Simulation summary

PBEsol gives Al in Cu at 650 °C an exchange barrier of 0.613 eV and a solute's relaxation volume of 2.55 Å³.
VASP (PBE) gives aluminum containing trace magnesium at 230 °C under an applied +0.4 GPa (remark: positive pressure is hydrostatic tension) an exchange barrier of 0.423 eV, a solute's relaxation volume of 5.06 Å³, an attempt frequency of 5.24 THz and a log10 of the solute's D in cm²/s of -13.37.
VASP (PBE) predicts that copper containing trace lead at 320 °C under an applied −1.5 GPa (remark: positive pressure is hydrostatic tension) has an exchange barrier of 0.136 eV, an attempt frequency of 1.67 THz, an activation energy of the solute's diffusion of 1.37 eV and a log10 of the solute's D in cm²/s of -13.70.
Our DFT code (LDA) gives silver containing trace bismuth at 500 °C under an applied −1.5 GPa (remark: positive pressure is hydrostatic tension) an exchange barrier of 0.417 eV, an attempt frequency of 2.00 THz, an activation energy of the solute's diffusion of 1.61 eV and a log10 of the solute's D in cm²/s of -12.61.
Our DFT code (LDA) gives Cd in Cu at 415 °C and −0.8 GPa (remark: positive pressure is hydrostatic tension) an exchange barrier of 0.495 eV and a log10 of the solute's D in cm²/s of -16.74.